Calculations on YScCu2As4 in No. 99 with DFT-r2SCAN yield a unscreened plasma energy of free electrons of 5.14 eV, a least unscreened plasma energy over polarisations of 1.42 eV, a lowest plasmon of 17.19 eV, a sunlight absorbed by an opaque piece of 44 %, a daylight through a 10 nm film of 29 % and a width of hyperbolic range of 0.72 eV.

With DFT-r2SCAN, we obtain for MgMnPt2 in No. 123 a unscreened plasma energy of free electrons of 5.35 eV, a least unscreened plasma energy over polarisations of 4.76 eV, a plasmonic quality −ε1/ε2 at 633 nm of 0.28, a sunlight absorbed by an opaque piece of 36 %, a daylight through a 10 nm film of 28 % and a width of hyperbolic range of 0.00 eV.

With DFT-r2SCAN, we obtain for ScPd2In3 in No. 26 a unscreened plasma energy of free electrons of 3.61 eV, a least unscreened plasma energy over polarisations of 2.03 eV, a lowest plasmon of 12.13 eV, a plasmonic quality −ε1/ε2 at 633 nm of 0.34, a sunlight absorbed by an opaque piece of 35 % and a daylight through a 10 nm film of 19 %.

With DFT-r2SCAN, we obtain for ordered Sr0.2Ca0.8Zn in No. 123 a unscreened plasma energy of free electrons of 5.53 eV, a least unscreened plasma energy over polarisations of 4.92 eV, a lowest plasmon of 9.56 eV, a plasmonic quality −ε1/ε2 at 633 nm of 0.27, a sunlight absorbed by an opaque piece of 30 % and a daylight through a 10 nm film of 37 %.

Calculations on YbPd2Si in Pnma with DFT-r2SCAN yield a unscreened plasma energy of free electrons of 2.46 eV, a least unscreened plasma energy over polarisations of 1.91 eV, a lowest plasmon of 15.09 eV, a sunlight absorbed by an opaque piece of 45 %, a daylight through a 10 nm film of 27 % and a width of hyperbolic range of 0.00 eV.

Calculations on SrPdRuO6 in No. 149 with DFT-r2SCAN yield a unscreened plasma energy of free electrons of 0.79 eV, a lowest plasmon of 8.58 eV, a sunlight absorbed by an opaque piece of 73 %, a daylight through a 10 nm film of 58 % and a mean interband ε2 from 800 to 2500 nm of 3.0.

Calculations on Hf3Pd12Ga in P4/mmm with DFT-r2SCAN yield a unscreened plasma energy of free electrons of 2.55 eV, a least unscreened plasma energy over polarisations of 1.88 eV, a lowest plasmon of 9.74 eV, a sunlight absorbed by an opaque piece of 45 %, a daylight through a 10 nm film of 10 % and a width of hyperbolic range of 0.00 eV.

With DFT-r2SCAN, we obtain for ScNb3In2C2 in No. 156 a unscreened plasma energy of free electrons of 2.14 eV, a least unscreened plasma energy over polarisations of 0.98 eV, a lowest plasmon of 16.29 eV, a sunlight absorbed by an opaque piece of 46 %, a daylight through a 10 nm film of 22 % and a width of hyperbolic range of 0.00 eV.

With DFT-r2SCAN, we obtain for ScPd2Au in No. 123 a unscreened plasma energy of free electrons of 2.84 eV, a lowest plasmon of 10.79 eV, a sunlight absorbed by an opaque piece of 42 %, a daylight through a 10 nm film of 11 %, a width of hyperbolic range of 0.00 eV and a mean interband ε2 from 800 to 2500 nm of 20.

Calculations on Sr3Mg4In4 in No. 71 with DFT-r2SCAN yield a unscreened plasma energy of free electrons of 3.41 eV, a least unscreened plasma energy over polarisations of 2.93 eV, a lowest plasmon of 10.93 eV, a sunlight absorbed by an opaque piece of 40 %, a daylight through a 10 nm film of 18 % and a width of hyperbolic range of 0.00 eV.

Calculations on Zn7Ga3 in No. 2 with DFT-r2SCAN yield a unscreened plasma energy of free electrons of 8.14 eV, a least unscreened plasma energy over polarisations of 6.46 eV, a lowest plasmon of 12.99 eV, a plasmonic quality −ε1/ε2 at 633 nm of 0.57, a sunlight absorbed by an opaque piece of 20 % and a daylight through a 10 nm film of 9 %.

With DFT-r2SCAN, we obtain for MgPd6Ag2 in No. 136 a unscreened plasma energy of free electrons of 4.72 eV, a least unscreened plasma energy over polarisations of 4.64 eV, a plasmonic quality −ε1/ε2 at 633 nm of 0.54, a sunlight absorbed by an opaque piece of 33 %, a daylight through a 10 nm film of 28 % and a width of hyperbolic range of 0.00 eV.